First-principles data

Q: What does r²SCAN+rVV10 with HSE06 band edges give for the Ir(111)–ZrO2(110) (polar orthorhombic hafnia type) interface?
A: The n-type Schottky barrier height is 2.63 eV.

Task: estimate the r²SCAN with HSE06 band edges result for the NiSi/AlSb(110) interface (remark: this method failed a lab check: a barrier's change between two contacts on one III–V crystal; this method failed a lab check: a barrier's change between two nitrides or other such compounds on Si or Ge).
Answer: n-type Schottky barrier height 0.883 eV and p-type Schottky barrier height 0.688 eV

Q: What does r²SCAN+rVV10 with HSE06 band edges give for Im-3m Mo(110) on R-3m Tl2O(0001) (remark: this method failed a lab check: a barrier's change between two metals on one substrate)?
A: The n-type Schottky barrier height is -0.248 eV and the p-type Schottky barrier height is 1.21 eV.

Task: estimate the r²SCAN+rVV10 with HSE06 band edges result for the VN(100)/RbCaF3(100) interface (remark: this method failed a lab check: a barrier's change between two metals on one substrate).
Answer: n-type Schottky barrier height 2.60 eV and p-type Schottky barrier height 6.12 eV

Task: estimate the r²SCAN+rVV10 with HSE06 band edges result for Fm-3m YSe(100) on P4/nmm NdSF(001) (remark: this method failed a lab check: a barrier's change between two metals on one substrate; 4f levels left out).
Answer: n-type Schottky barrier height -0.357 eV and p-type Schottky barrier height 2.41 eV

Q: What does r²SCAN+rVV10 with HSE06 band edges give for the Au(100)/BaCeO3(010) interface (remark: this method failed a lab check: a barrier's change between two metals on one substrate)?
A: The n-type Schottky barrier height is 2.18 eV and the p-type Schottky barrier height is 1.72 eV.

Q: What does r²SCAN with HSE06 band edges give for the W/AlGaSb2(110) interface (remark: this method failed a lab check: a barrier's change between two contacts on one III–V crystal; this method failed a lab check: a barrier's change between two nitrides or other such compounds on Si or Ge)?
A: The n-type Schottky barrier height is 0.322 eV and the p-type Schottky barrier height is 0.525 eV.

Q: What does r²SCAN+rVV10 with HSE06 band edges give for Zn(0001) on YOF(0001) (rhombohedral oxyfluoride structure)?
A: The n-type Schottky barrier height is 2.85 eV.

Q: What does r²SCAN+rVV10 with HSE06 band edges give for the TiN(100)/MoSe2(0001) interface, coincidence cell 2 (remark: this method failed a lab check: a barrier's change between two metals on one substrate)?
A: The n-type Schottky barrier height is 0.347 eV and the p-type Schottky barrier height is 1.05 eV.

Q: What does r²SCAN+rVV10 with HSE06 band edges give for Cmcm ZrSi(111) on Pnma YF3(010) (remark: this method failed a lab check: a barrier's change between two metals on one substrate)?
A: The n-type Schottky barrier height is 3.15 eV and the p-type Schottky barrier height is 7.16 eV.

Task: estimate the r²SCAN+rVV10 with HSE06 band edges result for the Pt(111)/RbCl(100) interface (remark: this method failed a lab check: a barrier's change between two metals on one substrate).
Answer: n-type Schottky barrier height 3.08 eV and p-type Schottky barrier height 3.21 eV

Task: estimate the r²SCAN+rVV10 with HSE06 band edges result for the Zr3Al3C5(0001)/monoclinic Al2O3(100) interface (remark: this method failed a lab check: a barrier's change between two metals on one substrate).
Answer: n-type Schottky barrier height 0.753 eV and p-type Schottky barrier height 5.89 eV

Task: estimate the r²SCAN+rVV10 with HSE06 band edges result for Pnnm NiSb2(101) on Fddd RuGa2(010) (remark: this method failed a lab check: a barrier's change between two metals on one substrate).
Answer: n-type Schottky barrier height 0.907 eV and p-type Schottky barrier height -0.318 eV

Q: What does r²SCAN+rVV10 with HSE06 band edges give for monolayer ZrS2 on WSi2(110) (remark: this method failed a lab check: a barrier's change between two contacts, against spectra)?
A: The n-type Schottky barrier height is 0.378 eV and the p-type Schottky barrier height is 1.61 eV.

Q: What does r²SCAN+rVV10 with HSE06 band edges give for the hexagonal NbN(10-12)/BaZrO3(100) interface, coincidence cell 2 (remark: this method failed a lab check: a barrier's change between two metals on one substrate)?
A: The n-type Schottky barrier height is 1.32 eV and the p-type Schottky barrier height is 3.36 eV.

Task: estimate the r²SCAN+rVV10 with HSE06 band edges result for Rh(001) on ZnF2(110) (rutile structure).
Answer: n-type Schottky barrier height 2.18 eV

Q: What does r²SCAN+rVV10 with HSE06 band edges give for the AuZn(100)/Tl2BeF4(001) interface (remark: this method failed a lab check: a barrier's change between two metals on one substrate)?
A: The n-type Schottky barrier height is 1.62 eV and the p-type Schottky barrier height is 3.44 eV.

Task: estimate the r²SCAN with HSE06 band edges result for the Gd3Si5/ZnSe(001) interface (remark: this method failed a lab check: a barrier's change between two contacts on one III–V crystal; this method failed a lab check: a barrier's change between two nitrides or other such compounds on Si or Ge; 4f levels left out).
Answer: n-type Schottky barrier height 0.805 eV and p-type Schottky barrier height 1.49 eV

Task: estimate the r²SCAN+rVV10 with HSE06 band edges result for Im-3m V(110) on C2/m In2Si2O7(110) (remark: this method failed a lab check: a barrier's change between two metals on one substrate).
Answer: n-type Schottky barrier height 0.116 eV and p-type Schottky barrier height 4.66 eV

Task: estimate the r²SCAN+rVV10 with HSE06 band edges result for the TiN(100)/Sr3P2O8(01-12) interface (remark: this method failed a lab check: a barrier's change between two metals on one substrate).
Answer: n-type Schottky barrier height 2.42 eV and p-type Schottky barrier height 5.11 eV

Q: What does r²SCAN+rVV10 with HSE06 band edges give for the RuAl(110)–single-layer SnS2 interface (remark: the sheet didn't stay whole; this method failed a lab check: a barrier's change between two contacts, against spectra)?
A: The n-type Schottky barrier height is 0.735 eV and the p-type Schottky barrier height is 1.73 eV.

Task: estimate the r²SCAN+rVV10 with HSE06 band edges result for the Y2C(0001)/monoclinic ZrO2(110) interface (remark: this method failed a lab check: a barrier's change between two metals on one substrate).
Answer: n-type Schottky barrier height 0.572 eV and p-type Schottky barrier height 4.63 eV

Task: estimate the r²SCAN with HSE06 band edges result for Al on AlAs(001) (remark: this method failed a lab check: a barrier's change between two contacts on one III–V crystal; this method failed a lab check: a barrier's change between two nitrides or other such compounds on Si or Ge).
Answer: n-type Schottky barrier height 0.863 eV and p-type Schottky barrier height 1.13 eV
Experimentally, Al on AlAs has a Schottky barrier for electrons of 0.97 eV (single crystal, film, (100) face, MBE (1x1) surface, IV) and a Schottky barrier for holes of 1.11 eV (single crystal, film, (100) face, MBE (3x2) surface).

Q: What does r²SCAN+rVV10 with HSE06 band edges give for the Al(111)/Na2PtO2(011) interface (remark: this method failed a lab check: a barrier's change between two metals on one substrate)?
A: The n-type Schottky barrier height is 1.96 eV and the p-type Schottky barrier height is 1.23 eV.

Q: What does r²SCAN+rVV10 with HSE06 band edges give for the Dy(10-10)/Si3Ge(110) [diamond structure (100)] interface (remark: this method failed a lab check: a barrier's change between two metals on one substrate; 4f levels left out)?
A: The n-type Schottky barrier height is 0.445 eV and the p-type Schottky barrier height is 0.380 eV.

Q: What does r²SCAN+rVV10 with HSE06 band edges give for P63/mmc Ru(10-10) on Pnma GeSe(100) (remark: this method failed a lab check: a barrier's change between two metals on one substrate)?
A: The n-type Schottky barrier height is 0.355 eV and the p-type Schottky barrier height is 0.977 eV.

Task: estimate the r²SCAN+rVV10 with HSE06 band edges result for the PdCoO2(0001)/CaO(100) interface (remark: this method failed a lab check: a barrier's change between two metals on one substrate).
Answer: n-type Schottky barrier height 2.00 eV and p-type Schottky barrier height 3.31 eV

Task: estimate the r²SCAN+rVV10 with HSE06 band edges result for the DyH2(111)/cubic GaN(110) interface (remark: this method failed a lab check: a barrier's change between two metals on one substrate; 4f levels left out).
Answer: n-type Schottky barrier height 0.685 eV and p-type Schottky barrier height 2.32 eV

Q: What does r²SCAN+rVV10 with HSE06 band edges give for the WC(10-10)/Cu2ZnGeSe4(001) interface (remark: this method failed a lab check: a barrier's change between two metals on one substrate)?
A: The n-type Schottky barrier height is 0.389 eV and the p-type Schottky barrier height is 0.406 eV.

Task: estimate the r²SCAN+rVV10 with HSE06 band edges result for the W5Si3(110)/SiO2(110) (I-42d) interface, coincidence cell 2 (remark: this method failed a lab check: a barrier's change between two metals on one substrate).
Answer: n-type Schottky barrier height 2.99 eV and p-type Schottky barrier height 4.84 eV

Task: estimate the r²SCAN+rVV10 with HSE06 band edges result for the Mo2N(001)/Ba2CaWO6(110) interface (remark: this method failed a lab check: a barrier's change between two metals on one substrate).
Answer: n-type Schottky barrier height 1.09 eV and p-type Schottky barrier height 3.15 eV

Q: What does r²SCAN+rVV10 with HSE06 band edges give for P63/mmc Ti2AlC(0001) on Fm-3m CaF2(111) (remark: this method failed a lab check: a barrier's change between two metals on one substrate)?
A: The n-type Schottky barrier height is 2.12 eV and the p-type Schottky barrier height is 7.37 eV.